Calculated properties

Compound & Space group & Theory & Result \\
\hline
Pd-Bi compound Pd$_7$Bi$_2$ & P4$_2$/mnm, #136 & r2SCAN meta-GGA & nearest neighbours (Pd–Pd) 2.78 Å; nearest neighbours (Pd–Bi) 2.80 Å \\
CuMnSb$_2$Se$_5$ & Cmc2$_1$, #36 & r²SCAN+rVV10 & nearest neighbours (Cu–Se) 2.37 Å; nearest neighbours (Mn–Se) 2.55 Å; nearest neighbours (Sb–Se) 2.62 Å \\
Pd-Cu-Ag compound Pd$_2$Cu$_2$Ag$_3$ & Cmmm, #65 & r2SCAN meta-GGA & nearest neighbours (Cu–Cu) 2.39 Å; nearest neighbours (Cu–Ag) 2.56 Å; nearest neighbours (Pd–Cu) 2.68 Å; nearest neighbours (Ag–Ag) 2.78 Å \\
rubidium calcium palladium fluoride (Rb$_2$CaPd$_3$F$_{12}$) & C2/m, #12 & r2SCAN meta-GGA & nearest neighbours (Pd–F) 1.94 Å; nearest neighbours (Ca–F) 2.17 Å; nearest neighbours (Rb–F) 2.76 Å \\
KHgRhCl6 & P-31c & r²SCAN+rVV10 & nearest neighbours (Rh–Cl) 2.34 Å; nearest neighbours (Hg–Cl) 2.68 Å; nearest neighbours (K–Cl) 3.06 Å \\
NaNdP$_4$O$_{12}$ & P2$_1$/c, #14 & r2SCAN meta-GGA & nearest neighbours (P–O) 1.48 Å; nearest neighbours (Na–O) 2.37 Å; nearest neighbours (Nd–O) 2.40 Å \\
Mn-Ag-Al compound MnAgAl$_2$ & P4/mmm, #123 & r2SCAN meta-GGA & nearest neighbours (Mn–Al) 2.64 Å; nearest neighbours (Ag–Ag) 2.83 Å \\
silver platinum chloride (AgPtCl$_6$) & C2/c, #15 & r²SCAN+rVV10 & nearest neighbours (Pt–Cl) 2.31 Å; nearest neighbours (Ag–Cl) 2.47 Å \\
SrSiN$_2$ & C2/c, #15 & r2SCAN meta-GGA & nearest neighbours (Si–N) 1.75 Å; nearest neighbours (Sr–N) 2.57 Å \\
silver iron bromide (AgFeBr$_5$) & C2/c, #15 & r²SCAN+U+rVV10 & nearest neighbours (Fe–Br) 2.32 Å; nearest neighbours (Ag–Br) 2.60 Å \\
Ba-Cu-Ga compound Ba$_3$Cu$_4$Ga$_2$ & C2/m, #12 & r2SCAN meta-GGA & nearest neighbours (Cu–Ga) 2.43 Å; nearest neighbours (Cu–Cu) 2.48 Å; nearest neighbours (Ba–Cu) 3.19 Å \\
sodium technetium fluoride (Na$_3$TcF$_8$) & Pm$\bar{3}$m, #221 & r2SCAN meta-GGA & nearest neighbours (Tc–F) 2.01 Å; nearest neighbours (Na–F) 2.35 Å \\
Pd-Au-Zn compound PdAu$_4$Zn$_5$ & P4/mmm, #123 & r2SCAN meta-GGA & nearest neighbours (Pd–Zn) 2.64 Å; nearest neighbours (Au–Zn) 2.73 Å \\
HfMnCo4 & F-43m & r2SCAN meta-GGA & nearest neighbours (Co–Co) 2.38 Å; nearest neighbours (Hf–Co) 2.80 Å; nearest neighbours (Mn–Co) 2.80 Å \\
ZnSiP & C2/m, #12 & r2SCAN meta-GGA & nearest neighbours (Si–P) 2.28 Å; nearest neighbours (Zn–P) 2.33 Å \\
K$_2$Co$_3$(SO$_4$)$_3$(OH)$_2$·2H$_2$O & Cmc2$_1$, #36 & r²SCAN+U & nearest neighbours (H–O) 0.96 Å; nearest neighbours (S–O) 1.47 Å; nearest neighbours (Co–O) 2.05 Å; nearest neighbours (K–O) 2.85 Å \\
Pd5Te8Se2 & Cm & r²SCAN+rVV10 & nearest neighbours (Pd–Se) 2.57 Å; nearest neighbours (Pd–Te) 2.66 Å \\
Nb12IrIn3 & Pmmm & r2SCAN meta-GGA & nearest neighbours (Nb–Nb) 2.45 Å; nearest neighbours (Nb–Ir) 2.86 Å; nearest neighbours (Nb–In) 2.91 Å \\
calcium nickel aluminum boride (CaNi$_3$AlB) & P6/mmm, #191 & r2SCAN meta-GGA & nearest neighbours (Ni–B) 2.00 Å; nearest neighbours (Ni–Al) 2.49 Å; nearest neighbours (Ca–Ni) 2.92 Å; nearest neighbours (Ca–Al) 3.01 Å \\
Sr-Mg-Pd compound SrMg$_2$Pd$_2$ & I4/mmm, #139 & r2SCAN meta-GGA & nearest neighbours (Mg–Pd) 2.70 Å; nearest neighbours (Sr–Pd) 3.33 Å \\
C$_{14}$H$_9$BrN$_4$O & C2/m, #12 & r²SCAN+rVV10 & nearest neighbours (C–H) 1.08 Å; nearest neighbours (C–O) 1.22 Å; nearest neighbours (C–N) 1.32 Å; nearest neighbours (C–C) 1.38 Å; nearest neighbours (C–Br) 1.88 Å \\
radium scandium fluoride (RaSc$_2$F$_8$) & C2, #5 & r2SCAN meta-GGA & nearest neighbours (Sc–F) 1.96 Å; nearest neighbours (Ra–F) 2.75 Å \\
Al$_4$GeS$_7$ & Pmn2$_1$, #31 & r2SCAN meta-GGA & nearest neighbours (Al–S) 2.18 Å; nearest neighbours (Ge–S) 2.46 Å \\
potassium terbium dysprosium oxide (K$_3$Tb$_2$DyO$_6$) & C2/m, #12 & r2SCAN meta-GGA & nearest neighbours (Dy–O) 2.31 Å; nearest neighbours (Tb–O) 2.32 Å; nearest neighbours (K–O) 2.78 Å \\